DFT results

Within r2SCAN, Y7Co4InGe12 in P4/m is found to have an electric field gradient Vzz at Co of 3.40 ×10²¹ V/m², a Co quadrupolar asymmetry parameter ηQ of 0.41, a modulus of the cobalt nuclear quadrupole coupling e²Qq/h of 34.6 MHz, a highest Co NQR frequency of 7.28 MHz, an electric field gradient Vzz at In of -11.0 ×10²¹ V/m² and an In quadrupolar asymmetry parameter ηQ of 0.00.

Within r²SCAN + SOC, RaTlBi in P3m1 is found to have a spin splitting ΔEVB of 450 meV and a magnitude of the conduction-band spin splitting of 490 meV.

Within HSE06, Ti3VS8 in R-3m is found to have a calculated bandgap of 0.00 eV.

C8H9BF5NS in P-1 was studied in r²SCAN+rVV10, where its energy separation ΔE to the next valence band equals 0.08 eV.

Within r²SCAN+rVV10, Y7RuBr12 in R-3 is found to have an electric field gradient Vzz at Ru of -2.13 ×10²¹ V/m², a Ru quadrupolar asymmetry parameter ηQ of 0.00, a modulus of the ruthenium nuclear quadrupole coupling e²Qq/h of 23.7 MHz and a highest Ru NQR frequency of 7.11 MHz.

CaPt12B6 in R-3m was studied in r2SCAN, where its electronic density of states at the Fermi level N(EF) equals 0.30 per eV per atom.

Within r2SCAN, Y2Rh4ZnGa3 in P-4m2 is found to have a shear modulus of 26.8 GPa, a Young's modulus E of 75.4 GPa, a Poisson's ratio (μ) of 0.41, a density of 8.13 g/cm³, a bulk modulus B of 134 GPa and an A^U of 0.41.

V5Mo2Rh in I4/mmm was studied in r2SCAN, where its ε2^inter(3 eV) equals 27 and its ε2^inter(5 eV) equals 10.